Simulation summary

r²SCAN gives the Ru2CoNi3 (11-20) surface [P3m1] (5.2-Å-thick slab) (remark: doubtful: it includes the strain energy of another functional's geometry) a γ_surf of 2.63 J/m2.
GGA-PBEsol gives the Fr2NaInF6 (110) surface [Fm-3m] (6.4-Å-thick slab) a γ_surf of 0.32 J/m2.